First-principles data

Crystal & Space group & Functional & Remark & Formation energy referenced to the P21/m phases of CaAs$_2$ and CaP$_2$ [meV atom⁻¹] \\
\hline
CaAsP & Pm, #6 & HISS & doubtful: the cells may differ in a second way, such as a distortion that only some of them made, so their differences needn't come from the stated change & 25.12 \\